With r2SCAN on HSE06 geometries, we obtain for the vacancy–beryllium complex (V(N)–Be(B)) in cubic BN in F-43m (charge +1, spin 1/2, about C3v symmetry, nucleus: B with 4 N at 1.55 to 1.61 Å, 2.4 Å from the atom with the most spin, mean of 3 alike) (remark: in a test radical the isotropic part was over 25% off the all-electron value) a ¹¹B isotropic HFCC of 4.55 MHz and an axial part b of the boron-11 hyperfine tensor (where A∥ = a + 2b) of 0.86 MHz.